* short-circuited TiC(111)/wz-GaN(0001)/TiC(111) heterostructure with each electrode terminated by its Ti plane, 8 cation layers, rock-salt TiC strained to match the film, abrupt interfaces, single domain, layers numbered along the polarization direction: r2SCAN+rVV10 (remark: not checked against measurements) average Bader charge of the cations in cation plane 1 1.59 e, average Bader charge of the cations in cation plane 2 1.61 e, average Bader charge of the cations in cation plane 3 1.62 e, average Bader charge of the cations in cation plane 4 1.62 e, average Bader charge of the cations in cation plane 5 1.62 e, average Bader charge of the cations in cation plane 6 1.62 e